Cd1 Mg3 O6 Zn2 (Cm, monoclinic) | SevenNet-0 (machine-learned potential) | incompressibility 115 GPa
Al4 As1 N2 P1 (P-42m, tetragonal) | GGA-PBEsol | incompressibility 119 GPa
Co1 Fe1 Pd2 (Pmmm, orthorhombic) | SevenNet-0 (machine-learned potential) | incompressibility 117 GPa
Ag1 F2 Na1 (P4/mmm, tetragonal) | BLYP | incompressibility 53 GPa
bixbyite Y<sub>2</sub>O<sub>3</sub> | GGA-PBE | incompressibility 138 GPa; vs measured: bulk modulus 145 GPa
Co1 Pd1 Si1 (P-62m, hexagonal) | PET-OMat-S (machine-learned potential) | incompressibility 189 GPa
As1 In5 N1 P3 (Imm2, orthorhombic) | GGA-PBEsol | incompressibility 73 GPa
Au1 Cu1 Sn2 (Pmma, orthorhombic) | PET-OMat-S (machine-learned potential) | incompressibility 72 GPa